Q: What does HISS give for Sr on Hf's site in HfO2 [Pca21] (net spin 1 μB at charge +1 and 0 μB at charge 0) (remark: the same atoms are lower as another defect)?
A: The configuration coordinate displacement ΔQ for the +1/0 transition is 3.37 amu^½ Å and the maximum atomic displacement between charge states +1 and 0 is 0.20 Å.

Task: estimate the DD-r2SCAN result for the (V_Al–Ga_Al) defect complex in 2H-AlN (overall spin moment 2 μB when the defect charge is -1, 1 μB when it is -2).
Answer: configuration coordinate displacement ΔQ for the -1/-2 transition 1.24 amu^½ Å and maximum atomic displacement between charge states -1 and -2 0.12 Å

Task: estimate the DD-r2SCAN result for the (V_O–Sn_Ga) defect complex in β-Ga2O3 [C2/m, #12] (Ga site with 4 O neighbours at a mean 1.84 Å and O site with 3 Ga neighbours at a mean 1.91 Å, magnetic moment 1 μ_B at q = +2 and 0 μ_B at q = +1, metastable configuration at q = +2) (remark: one charge is never the lowest (negative U); the pair isn't bound at some charges).
Answer: configuration coordinate displacement ΔQ for the +2/+1 transition 3.35 amu^½ Å and maximum atomic displacement between charge states +2 and +1 0.24 Å

Task: estimate the HSE06 result for the (C_i–Pt_Si) defect complex in c-Si (net spin moment: 0 μB for charge 0, 1 μB for charge -1, metastable defect configuration for charge -1) (remark: the same atoms are lower as another defect; the spin is unsure).
Answer: configuration coordinate displacement ΔQ for the 0/-1 transition 1.00 amu^½ Å and maximum atomic displacement between charge states 0 and -1 0.06 Å

Task: estimate the HISS result for a vacancy of C next to interstitial H in C [Fd-3m] (net spin 0 μB at charge +1 and 1 μB at charge 0) (remark: may be a broken-symmetry spin state).
Answer: configuration coordinate displacement ΔQ for the +1/0 transition 0.36 amu^½ Å and maximum atomic displacement between charge states +1 and 0 0.07 Å

Q: What does r2SCAN give for the (V_O–Ge_Al) defect complex in corundum (Al2O3) (overall spin moment 1 μB when the defect charge is -2, 0 μB when it is -3) (remark: the same atoms are lower as another defect)?
A: The configuration coordinate displacement ΔQ for the -2/-3 transition is 2.25 amu^½ Å and the maximum atomic displacement between charge states -2 and -3 is 0.18 Å.

Task: estimate the HISS result for the point defect Mg_B in h-BN (overall spin moment 1 μB when the defect charge is 0, 0 μB when it is -1) (remark: it has rearranged away from the named sites).
Answer: configuration coordinate displacement ΔQ for the 0/-1 transition 1.40 amu^½ Å and maximum atomic displacement between charge states 0 and -1 0.13 Å

Q: What does r2SCAN give for the (V_N–Mn_Ga) defect complex in α-GaN (overall spin moment 4 μB when the defect charge is +3, 3 μB when it is +2) (remark: the spin is unsure; one charge would lose its carrier to a band)?
A: The configuration coordinate displacement ΔQ for the +3/+2 transition is 3.74 amu^½ Å and the maximum atomic displacement between charge states +3 and +2 is 0.25 Å.

Task: estimate the HISS result for the (H_i–B_C) defect complex in 4H-CSi (k configuration on the C sublattice, M(q = -1) = 1 μ_B, M(q = -2) = 0 μ_B) (remark: one charge is never the lowest (negative U); the pair isn't bound at some charges).
Answer: configuration coordinate displacement ΔQ for the -1/-2 transition 1.67 amu^½ Å and maximum atomic displacement between charge states -1 and -2 0.87 Å

Task: estimate the HSE06 result for H_i near the SiO2/Si(001) interface, biaxially compressed by 1.5% (host a-SiO2, depth from interface 1: 1.4 Å, bonded neighbors: 1 Si at q = +1, 1 O at q = -1) (remark: one site in one model; one charge is only metastable; its rebonding leaves an atom further out short of a bond; the H stays a proton, with its electrons on the stack's own atoms; this method missed its lab check).
Answer: configuration coordinate displacement ΔQ for the 0/-1 transition 4.4 amu^½ Å

Q: What does HSE06 give for interstitial O near the interface of amorphous Al2O3 on β-Ga2O3(-201) (0.7 Å into the β-Ga2O3 from interface 1, bonded to 3 Ga at charge +1, bonded to 3 Ga at charge -2) (remark: one site in one model; the defect moves or rebonds away from this site; not converged with the cell's size; its depth differs with its charge; this method missed its lab check; includes rebonding)?
A: The configuration coordinate displacement ΔQ for the 0/-2 transition is 16.3 amu^½ Å.

Task: estimate the HSE06 result for P on Si's site next to a vacancy of Si in alpha-quartz SiO2 [P3221] (net spin 1 μB at charge 0 and 0 μB at charge -1, in a metastable form at charge -1).
Answer: configuration coordinate displacement ΔQ for the 0/-1 transition 6.88 amu^½ Å and maximum atomic displacement between charge states 0 and -1 1.00 Å